First-principles data

SnO2 in C2/m by r²SCAN -> lowest zone-center optical phonon frequency (negative if imaginary) 128.8 1/cm, orientationally averaged electronic relative permittivity εr,∞ 3.651, directionally averaged long-wavelength refractive index 1.911 [experimental value: SnO2 (P42/mnm): electronic permittivity 4.1 (approximate value), refractive index 2 (at 589 nm)]
AlNb2W3 in P4/mmm by PET-MAD-S 1.6 (machine-learned potential) -> lowest zone-center optical phonon frequency (negative if imaginary) 84.50 1/cm
Zr₂TiAu in P4/mmm, no. 123 by PET-OMat-S (machine-learned potential) -> lowest zone-center optical phonon frequency (negative if imaginary) 86.42 1/cm
Sr₂AuAs in Fm3̄m, no. 225, on the lattice of Ca2AuAs by MACE-MPA-0 (machine-learned potential) -> lowest zone-center optical phonon frequency (negative if imaginary) 94.57 1/cm
HfRhSi₂ in Pmn2₁, no. 31 by PBEsol -> lowest zone-center optical phonon frequency (negative if imaginary) 89.57 1/cm, electron-phonon coupling strength λ 0.767, conduction-electron mean free path at 300 K 2.958 nm
TlCu₃O₂ in P2, no. 3 by PBEsol -> lowest zone-center optical phonon frequency (negative if imaginary) 22.55 1/cm
AuPbBi in F-43m by PBEsol+SOC -> lowest zone-center optical phonon frequency (negative if imaginary) 70.05 1/cm
Hg2Sn2As3Sb in C2 by r²SCAN -> lowest zone-center optical phonon frequency (negative if imaginary) 17.37 1/cm
In5GaAs2P4 in C2 by PBEsol -> lowest zone-center optical phonon frequency (negative if imaginary) 57.14 1/cm
Sr2BaAl in P4mm by HISS -> lowest zone-center optical phonon frequency (negative if imaginary) 51.31 1/cm
VGe in P2₁3, no. 198 by r²SCAN -> lowest zone-center optical phonon frequency (negative if imaginary) 122.1 1/cm
LaLuAg₂Cu₂Zn₆ in Imm2, no. 44 by r²SCAN -> lowest zone-center optical phonon frequency (negative if imaginary) 53.16 1/cm